First-principles data

| Compound | Space group | System | observed | Theory | Remark | Result |
|---|---|---|---|---|---|---|
| Cd3GeN | Pm-3m, No. 221 | - | - | HSE06 | - | density of states within about 0.2 eV of the Fermi energy 0.386 states/eV per atom |
| VSeBr | P21/m, No. 11 | - | - | SOGGA11-X | - | maximum atom-resolved spin moment 2.184 Bohr magnetons |
| scandium(III) selenide | R-3m, No. 166 | - | - | LDA | - | static ε_r 20 |
| Al4NP2As | Pmm2, No. 25 | -0.5% axial strain in the [001] direction | - | PBEsol | - | wavenumber of the lowest-lying optical phonon at the Brillouin zone centre (negative if imaginary) 87.56 cm^-1 |
| barium carbonate | Imm2, No. 44 | - | BaCO3 (witherite, Pnma): formation enthalpy -1216.3 kJ/mol (298 K) | SevenNet-0 (machine-learned potential) | - | heat of formation -2.3 eV per atom |
| Ag3ScCl6 | R-3 | - | - | PBEsol | - | bulk modulus 43 GPa |
| CaAgSb | P63mc, No. 186 | - | - | PBEsol | - | c44 37.75 GPa; polycrystalline Poisson's ratio ν (Hill average) 0.263; longitudinal sound speed in the polycrystalline material 4.048 km s⁻¹; polycrystalline shear wave velocity 2.295 km s⁻¹; Debye temperature derived from elastic moduli 263.3 K |
| ordered Ga0.25Al0.75N | P3m1, No. 156 | under an applied pressure of 20 GPa | - | PET-OMat-S (machine-learned potential) | - | κ_l,avg (300 K) 184.4 W/mK; lattice thermal conductivity κ_⊥ (normal to c) at room temperature 228.2 W/mK; lattice thermal conductivity κ_L along c at room temperature 96.84 W/mK; average lattice thermal conductivity of the isotopically pure crystal at room temperature 194.0 W/mK |
| TiRh | Cmmm | - | TiRh (phase not stated): formation enthalpy -143 kJ/mol (calorimetry at 1400 K, high-temperature mixing calorimetry) | r2SCAN | - | heat of formation -0.8 eV per atom |
| KSmTe2 | R-3m, No. 166 | - | - | PBEsol | - | total magnetic moment per atom 1.3 μ_B/atom |
| Ga2AlIn2As5 | R3m, No. 160 | - | - | PBEsol | - | bulk modulus 63 GPa |
| InGa2Al2N5 | R3m | - | - | PBEsol | - | c13 88.21 GPa; c33 386.1 GPa; c44 75.75 GPa; polycrystalline Poisson's ratio ν (Hill average) 0.280; empirical-model Hv 13.87 GPa; longitudinal sound speed in the polycrystalline material 7.513 km s⁻¹ |
| Ba2MgSeO6 | Fm-3m, No. 225 | - | - | r2SCAN | doubtful: two programs disagree under PBEsol | heat of formation -2.3 eV per atom |
| ordered Mg0.5Zn0.5S | I-42d, No. 122 | - | - | PET-OMAD-S (machine-learned potential) | - | V/N 21 Å³/atom |
| CdZnSi2SbP3 | P1, No. 1 | - | - | PBEsol | - | V/N 22 Å³/atom |
| ordered In0.2Ga0.8N | Imm2, No. 44 | - | - | PET-OMAD-S (machine-learned potential) | - | Debye temperature derived from elastic moduli 527.9 K |
| SrPdRhGe2 | I-4m2, No. 119 | - | - | PBEsol | - | heat of formation -0.7 eV per atom |
| BaSrCaAs2 | Cmc21, No. 36 | - | - | DD-PBE0 | - | calculated smallest direct gap 1.966 eV |
| SnZrS2Te2 | Cm, No. 8 | - | - | HSE06+D3(BJ) | - | calculated energy band gap 0.0 eV |
| Pd4Se | P-421c, No. 114 | - | - | HSE06 | - | V/N 16 Å³/atom |
| HfWSe2Te2 | P-6m2, No. 187 | - | - | rVV10+SOC | - | density of states within about 0.2 eV of the Fermi energy 0.417 states/eV per atom |
| wurtz-stannite copper zinc silicon sulfide | - | +0.75% axial strain in the [001] direction | unstrained Cu2ZnSiS4 (wurtz-stannite, Pmn21): smallest direct gap 3.32 eV (300 K) | RS-DDH | - | calculated smallest direct gap 2.659 eV |
| KCdI2Br | P4/mmm, No. 123 | - | - | LDA | - | wavenumber of the lowest-lying optical phonon at the Brillouin zone centre (negative if imaginary) -47.14 cm^-1 |
| Na2Ca2AsP | P-4m2, No. 115 | - | - | evGW0@r²SCAN | - | calculated energy band gap 2.8 eV |